Computed values

| Crystal | Space group | System | Theory | Remark | Result | experiment |
|---|---|---|---|---|---|---|
| Ag | R-3m | - | vdW-DF-cx | - | density of states N(E) averaged over approximately EF ± 0.2 eV 0.278 states/eV per atom; average vF 13.31 10⁵ m/s | - |
| Si | - | - | MACE-MPA-0 (machine-learned potential) | - | bulk modulus B0 86 GPa | bulk modulus = 99 GPa (diamond) |
| (010)-oriented VHfSi4 surface | Amm2 | 7.1 Å film | WC | - | density of states N(E) averaged over approximately EF ± 0.2 eV 0.421 states/eV per atom | - |
| BiHgCa | F-43m | Cd_Hg defect, 1 in 8 | PET-MAD-S 1.6 (machine-learned potential) | - | substitutional energy 0.1 eV | - |
| Zr2Hf2CN3 | Cmmm | - | PET-OMAD-S (machine-learned potential) | - | mean atomic volume 12 Å³/atom | - |
| ScBSe3 | I-4m2 | - | PET-MAD-S 1.6 (machine-learned potential) | - | heat of formation -0.8 eV per atom | - |
| (11-20)-oriented Zn2SSe surface | R3m | 3.9 Å film | DFT-PBEsol | - | E_vac − E_VBM 5.9 eV | - |
| Ga3ScO6 | Cm | neutral V_Ga defect (site 1 of 3), 30-atom cell, from the pure elements | DFT-PBE | - | E_f 8.3 eV | - |
| TiWCu2 | P4mm | - | DFT-PBE | - | volumetric mass density 10.44 g/cc; ⟨dNN⟩ 2.625 Å; Ti–neighbour distance averaged over the 14 closest atoms 2.850 Å; W–neighbour distance averaged over the 14 closest atoms 2.845 Å | - |
| khatyrkite (CuAl2) | - | (100) face, 9.1 Å film | DFT-PBE | doubtful: the k-mesh, or the interpolation on it, may be too coarse | min. internuclear distance 2.420 Å | - |
| GePtS2Se2 | - | 2D sheet | DFT-PBE | - | E_vac − E_VBM 5.8 eV | - |
| TaWS2Se2 | P3m1 | neutral S-on-Se antisite (next to 3 W), 24-atom cell | PBE+D3(BJ) | - | density of states N(E) averaged over approximately EF ± 0.4 eV 0.348 states/eV per atom | - |
| B2 RuAl | Pm-3m | Fe substituting for Ru, 1 in 16 | DFT-PBEsol | - | density of states N(E) averaged over approximately EF ± 0.4 eV 0.716 states/eV per atom; spin polarisation near the Fermi level -9.98 %; net spin magnetic moment per cell 3.278 μB; largest single-site spin moment (m_max) 2.254 μB | - |
| Sn3HfO8 | C222 | vanadium substituting for tin (site 2 of 2), 1 in 12 | DFT-PBEsol | - | net spin magnetic moment per cell 1 μB; largest single-site spin moment (m_max) 0.728 μB | - |
| ZrHfSi2O8 | P2 | - | DFT-PBEsol | - | Si–neighbour distance averaged over the 6 closest atoms 1.828 Å | - |
| Li4BrCl3 | Pm-3m | - | DFT-PBE | - | Voigt–Reuss–Hill shear modulus 19.40 GPa; Young's modulus (Voigt–Reuss–Hill average) 48.28 GPa; alloy formation enthalpy from the Fm-3m parent compounds LiCl and LiBr 11.67 meV atom⁻¹; polycrystalline Poisson's ratio ν (Hill average) 0.244; polycrystalline longitudinal sound velocity 4.823 km s⁻¹; transverse sound velocity vt of the polycrystalline aggregate 2.806 km s⁻¹ | - |
| Mg6AsP3 | R-3m | - | DFT-PBEsol | - | conduction-band effective mass 0.29 m_e | - |
| (11-20)-oriented EuGe2-type CaSi2 surface | - | 3.9 Å film | DFT-PBE | - | density of states N(E) averaged over approximately EF ± 0.2 eV 0.409 states/eV per atom | - |
| YLaN2 | P4/mmm | - | DFT-PBE | - | mean atomic volume 17 Å³/atom | - |
| In2BrI | Amm2 | S_Br defect, 1 in 6 | DFT-PBEsol | - | calculated widest gap in the density of states around EF 0.813 eV; calculated energy separation between the highest filled and lowest empty states 0.000 eV | - |
| SiGe | Fmmm | - | DFT-PBEsol | - | mean atomic volume 17 Å³/atom | - |
| CaFCl | P63/mmc | (11-20) surface, 3.9 Å film | HSE06@PBE | - | electron affinity χ 1.8 eV | - |
| (010)-oriented B3SbAs2 surface | Imm2 | 10.5 Å film | HSEsol | - | calculated Eg^dir 1.911 eV | - |
| CoNi2Si6 | P-3m1 | (10-10) surface, 9.9 Å film | DFT (LDA) | - | work function Φ 4.9 eV | - |